Q: What does r²SCAN give for the (110) surface plane of tetragonal Bi<sub>2</sub>TlO<sub>6</sub> (space group No. 136)?
A: The surface energy σ is 0.66 J m⁻².

Q: What does r²SCAN give for the (101) surface plane of orthorhombic OsSi<sub>2</sub> (osmium disilicide) (space group No. 64)?
A: The surface energy σ is 1.74 J m⁻².

Q: What does r²SCAN give for the (10-11) surface plane of hexagonal rhodium monoboride?
A: The surface energy σ is 2.03 J m⁻².

Q: What does r²SCAN give for the (010) surface of Ag2SiSe3 (space group Cmc21)?
A: The surface energy σ is 0.21 J m⁻².

Q: What does r²SCAN give for the (100) surface plane of orthorhombic AlInN<sub>2</sub> (space group No. 26)?
A: The surface energy σ is 1.85 J m⁻².

Task: estimate the r²SCAN result for the (10-14) surface plane of rhombohedral Sn<sub>2</sub>Ni<sub>2</sub>VSc (space group No. 160) (no spin) (remark: may be polar).
Answer: surface energy σ 1.80 J m⁻²

Task: estimate the r²SCAN result for the (100) surface plane of tetragonal ZnFe<sub>9</sub>Ge<sub>2</sub> (space group No. 123).
Answer: surface energy σ 2.10 J m⁻²

Q: What does r2SCAN+rVV10 give for the (010) surface plane of orthorhombic PbRu<sub>2</sub>Th<sub>2</sub> (space group No. 65)?
A: The surface energy σ is 1.10 J m⁻².